{"formula": "clean Ru(0001) surface", "case": "reaction HfCp2Cl2 → Hf(C5H5)2Cl* + Cl* (HfCp2Cl2 = dichlorobis(cyclopentadienyl)hafnium) at a full inhibitor layer of bis(dimethylamino)dimethylsilane (bound by SiMe2(NMe2)2 → SiC6H17N2* + ½ H2; 1.9 per nm²), 1.57 nm² supercell", "xc": "optB88-vdW//r2SCAN+rVV10", "remark": "not checked against measurements; a product has no bond to the surface, and might desorb; the inhibitors move aside, over an unknown barrier", "ΔE_rxn (separated reactants → adsorbed products) [eV]": 0.37}
{"formula": "the reaction Ru(acac)(CO)2* → Ru(acac)(CO)* + CO* on Ru/Si-terminated CsCl-type RuSi(110)", "case": "acac: acetylacetonate", "xc": "r2SCAN+rVV10//rev-vdW-DF2", "remark": "this method puts whole depositions too far uphill", "reaction energy at infinite separation of the adsorbed species [eV]": -0.13}